Calculated properties

| Crystal | Symmetry | System | Functional | Remark | Result |
|---|---|---|---|---|---|
| gaseous Ni(CO)3(NCMe) | - | name: (acetonitrile)tricarbonylnickel | ωB97M-V without VV10//ωB97X-D3(BJ) | not checked against measurements | mean static electronic polarizability 16.0 Å³ |
| ZrO2:Ce (Pca2₁, Ce on 6.25% of cation sites) | - | (001)-oriented film at -3% epitaxial strain, biaxial, one Zr30Ce2O64 special quasirandom structure, uniform switching through the Pbcm phase, oxygen ions passing through the cation planes | r2SCAN+rVV10 | - | mean travel of the anions relative to the cations 0.702 Å; effective charge of an anion over its travel -1.94 e |
| (2×1) phase of H-covered Si(001) | - | gain peak (mostly the Si-H stretch of SiH bonded to three Si) in the infrared difference spectrum (after less before, reacting groups only, field normal to the surface, 20 cm-1 line width) of the step BH3(g) + H* → BH2* + H2(g) (at a surface Ge atom next to Si), 2.4 nm² surface cell | r2SCAN+rVV10 | the product may have lower forms | harmonic wavenumber 2187 cm-1 |
| cubic osmium monosilicide | Pm-3m, #221 | Si vacancy (V(Si)) | r2SCAN + transition-state theory with r2SCAN vibrations | this method missed its lab check on diffusion in compounds; uses lower magnetic states in which it wasn't relaxed | log10 of the defect's own diffusion coefficient in cm²/s at 300 °C -19.3 |
| WCl6 on the hydroxylated (0001) face of alpha-phase Al2O3 bearing 15.3 bridging OH nm⁻² | - | associative (non-dissociative) adsorption at 0.73 nm⁻² | HSE06-D3//r2SCAN+rVV10 | not checked against measurements; the gap nearly closes, so it's sensitive to the cell and method | adsorption energy (negative if bound) -0.69 eV |
| BH2 adsorbed on the Ru (10-15) facet | - | - | r2SCAN+rVV10//rev-vdW-DF2 | the same calculation in rev-vdW-DF2 missed its lab check | formation energy (against BH3(g) and H2(g)) -2.93 eV |
| tetragonal tungsten silicide | I4/mmm, #139 | randomly placed W atoms on Si sites, 18% of Si sites, equivalent to 12.2 per 100 total lattice sites | PBEsol | a cell changed shape, which a film might not allow | shortest distance from W to the nearest W 2.47 Å; shortest distance from W to the nearest Si 2.43 Å; shortest distance from Si to the nearest Si 2.39 Å |
| aqueous half-reaction [Cu(H2PO4)(H2O)4]⁺ + e⁻ ⇌ [Cu(H2PO4)(H2O)2] + 2 H2O | - | ligand, in any protonation state: phosphate | PBE0-D3(BJ)/SMD//B3LYP-D4 with 12 explicit outer waters | the method's mean absolute error on like measurements is 0.19 V | standard reduction potential vs SHE 0.38 V |
| reaction SiI2* → SiI* + I* on Si-terminated ZrSi2(021) (axes c < a < b) | - | - | optB88-vdW//rev-vdW-DF2 | the same calculation in rev-vdW-DF2 missed its lab check | activation barrier from the adsorbed reactant 0.01 eV; energy of the transition state relative to the gas-phase reactant -2.43 eV |
| gaseous CuF(NH2) | - | name: amidofluorocopper | r2SCAN-D4//ωB97X-D3(BJ) | not checked against measurements; the double hybrid and the other functionals disagree | vertical electron affinity 1.88 eV; adiabatic electron affinity 2.02 eV; anion vertical detachment energy 2.50 eV |
| the gas-phase reaction Ru(C5Me5)2 → Ru(C5Me5) + C5Me5 | - | - | a collision-limit estimate on PBE0-D3(BJ) | not checked against measurements | log10 of an upper bound on the high-pressure rate constant in s⁻¹ (200 °C) -39.5; log10 of an upper bound on the high-pressure rate constant in s⁻¹ (300 °C) -28.4; log10 of an upper bound on the high-pressure rate constant in s⁻¹ (400 °C) -20.7 |
| an isolated pair of neutral Te and Au atoms | - | lowest electronic state found, relative to the separate atoms | scalar-relativistic ωB97M-V | not checked against measurements | interaction energy (0.4 Å apart) 8800.4 eV; interaction energy (0.45 Å apart) 6144.9 eV; interaction energy (0.5 Å apart) 4446.5 eV; interaction energy (0.6 Å apart) 2495.3 eV; interaction energy (0.7 Å apart) 1444.8 eV; interaction energy (0.8 Å apart) 863.1 eV |
| 5-layer stack of BN in Ab Bc Ca Ab Ca stacking | - | sites labeled bottom to top, uppercase for anions and lowercase for cations | optB86b-vdW | not checked against measurements | valence band maximum relative to the vacuum above -5.716 eV; conduction band minimum relative to the vacuum above -1.726 eV |
| amorphous multicomponent oxide with In, Ga and Zn cations in a mole ratio of 1:1:2 | - | Zn atom (bonded to 4 O; 3.16 Å from the defect) at an O vacancy (charge +2; the missing O was bonded to 1 Ga and 2 Zn; nearest metals Zn at 1.9 Å, Zn at 2.1 Å, Ga at 2.6 Å, Ga at 3.1 Å and Zn at 3.2 Å) | HSE06 on r2SCAN geometries | such values missed their lab check; a learned potential made the glass | quadrupole coupling C_Q of ⁶⁷Zn -27.6 MHz |
| amorphous carbon hydrogenated to 36 at.% H (model composition C96H54) | - | one HCl molecule, at one cell's bottleneck, in a ring of 24 C atoms, centred 1.65 Å from the nearest atom of the undisturbed glass, closest contact H to C 1.62 Å, at the transition state | r2SCAN+rVV10 | the glass is a bond-switching model; for the intact gas, which may also react with the glass; a lower path may be missing | harmonic wavenumber of the guest with the glass held still (highest mode) 2330 cm-1; harmonic wavenumber of the guest with the glass held still (2nd highest mode) 680 cm-1; harmonic wavenumber of the guest with the glass held still (3rd highest mode) 500 cm-1; harmonic wavenumber of the guest with the glass held still (4th highest mode) 320 cm-1; harmonic wavenumber of the guest with the glass held still (5th highest mode) 130 cm-1 |
| gaseous C5Me5 | - | name: pentamethylcyclopentadienyl radical | binary-encounter-Bethe (BEB) theory on Hartree-Fock orbitals with an ωB97M-V threshold | not checked against measurements | electron energy at the peak of the ionization cross section 74 eV |